tetragonal Li$_3$Mn$_4$As$_4$ (P$\bar{4}$2m) by DFT-r2SCAN => shear modulus G 20 GPa, elastic modulus 51 GPa
cubic InI (Fm$\bar{3}$m) by DFT-r2SCAN => shear modulus G 6 GPa, elastic modulus 16 GPa
orthorhombic Mn$_2$HS (Cmcm) by DFT-r2SCAN => shear modulus G 23 GPa, elastic modulus 55 GPa
monoclinic Tl$_2$In$_{10}$Sn$_3$Te$_{19}$ (C2) by r2SCAN+rVV10 => shear modulus G 11 GPa, elastic modulus 27 GPa
monoclinic ZrO$_2$ by DFT-r2SCAN => shear modulus G 92 GPa, elastic modulus 237 GPa [expt.: shear modulus 96.3 GPa (monoclinic, polycrystal, 298 K), Young's modulus 240 GPa (monoclinic, ceramic)]
NbAlB4 (P6/mmm) by DFT-PBEsol => shear modulus G 180 GPa, elastic modulus 429 GPa
cubic In$_2$GaS$_4$ (Fd$\bar{3}$m) by DFT-r2SCAN => shear modulus G 21 GPa, elastic modulus 57 GPa
tetragonal Zr$_2$N (P4$_2$/mnm) by DFT-PBEsol => shear modulus G 79 GPa, elastic modulus 207 GPa
cubic KTaSb$_2$O$_6$ (Pa$\bar{3}$) by DFT-r2SCAN => shear modulus G 37 GPa, elastic modulus 95 GPa
monoclinic MgTaVCoIr$_2$Sb$_3$ (Cm) by DFT-r2SCAN => shear modulus G 71 GPa, elastic modulus 185 GPa
trigonal Co$_2$Al$_4$O$_9$ (P$\bar{3}$c1) by DFT-r2SCAN => shear modulus G 160 GPa, elastic modulus 399 GPa
tetragonal Ga$_2$Ti$_2$O$_7$ (I4/m) by DFT-r2SCAN => shear modulus G 79 GPa, elastic modulus 207 GPa
rhombohedral Sc$_2$TeS (R3m) by DFT-r2SCAN => shear modulus G 55 GPa, elastic modulus 137 GPa
cubic Laves phase LuCo$_2$, no spin by DFT-r2SCAN => shear modulus G 61.7 GPa, elastic modulus 164 GPa
Ti4O7 (C2/m) by DFT-r2SCAN => shear modulus G 83 GPa, elastic modulus 218 GPa
triclinic CuTeCl$_5$ (P$\bar{1}$) by r2SCAN+U+rVV10 => shear modulus G 9 GPa, elastic modulus 23 GPa
W4B3 (C2/m) by DFT-r2SCAN => shear modulus G 159 GPa, elastic modulus 412 GPa
Nb2Be3Si (R-3m) by DFT-r2SCAN => shear modulus G 159 GPa, elastic modulus 371 GPa
orthorhombic CoAsTe (Pmn2$_1$) by r2SCAN+rVV10 => shear modulus G 85 GPa, elastic modulus 206 GPa
tetragonal Ta$_2$WSi$_6$ (I4/mmm) by r2SCAN+rVV10 => shear modulus G 180 GPa, elastic modulus 419 GPa
murdochite-type Mg$_6$MnO$_8$ by r2SCAN+U => shear modulus G 114 GPa, elastic modulus 274 GPa
cubic HfIr$_6$InB (F$\bar{4}$3m) by DFT-r2SCAN => shear modulus G 141 GPa, elastic modulus 364 GPa
double perovskite BiKCs₂F₆ by r2SCAN+rVV10 => shear modulus G 16 GPa, elastic modulus 43 GPa
trigonal AgIr$_2$Te$_4$ (P$\bar{3}$m1) by r2SCAN+rVV10 => shear modulus G 32 GPa, elastic modulus 84 GPa